Calculated properties

- bare (0001)-oriented ruthenium surface, surface Ru atom (bonded to H and 9 Ru, and to S of the adsorbate; 0.1 Å above the adsorbate-free surface's top heavy atom) beside reacted HexSH (split into C6H13S (on Ru) and H (on Ru)), coverage 0.99 × 10¹⁴ cm⁻²: r2SCAN on r2SCAN+rVV10 geometries (remark: other products may be lower) Q_Bader of Ru (ground state) 0.12 e, Bader atomic charge q(Ru) in the core-hole final state, hole charge counted -0.19 e
- clean (110)-oriented RuAl surface, surface Ru atom (bonded to 6 Al and 4 Ru, and to Cl of the adsorbate; 0.1 Å above the adsorbate-free surface's top heavy atom; one of 2 alike) beside reacted AlMe2Cl (split into C2H6Al (on Ru) and Cl (on Al and Ru)), coverage 1.00 × 10¹⁴ cm⁻²: r2SCAN on r2SCAN+rVV10 geometries (remark: other products may be lower) Q_Bader of Ru (ground state) -1.54 e, Bader atomic charge q(Ru) in the core-hole final state, hole charge counted -1.40 e